{"compound": "ordered Ge0.5Si0.5O2", "space_group": "Cmmm", "method": "rigid-ion Morse (force field)", "bulk modulus [GPa]": 295}
{"compound": "ordered Hf0.5Zr0.5Ge0.5Si0.5Se4", "space_group": "I-4", "method": "MACE-MPA-0 (machine-learned potential)", "shear modulus (Hill average) [GPa]": 15.97, "Young's modulus (Hill average) [GPa]": 44.08, "elastic constant C11 [GPa]": 96.11, "elastic constant C12 [GPa]": 45.65, "elastic constant C13 [GPa]": 46.70, "elastic constant C33 [GPa]": 83.20}
{"compound": "MgSn2ZnO4", "space_group": "P4/nmm", "system": "at 4 GPa", "method": "PBE+D3(BJ)", "lattice constant a [Å]": 3.830, "lattice constant c [Å]": 14.76, "density [g/cm³]": 6.001, "mean distance to the nearest neighbour [Å]": 2.055, "shortest distance from O to its first shell of neighbours [Å]": 1.985, "longest distance from O to its first shell of neighbours [Å]": 2.236}
{"compound": "HfNb3Ge4", "space_group": "Pmmn", "method": "GGA-PBEsol", "volume [Å³/atom]": 16.9}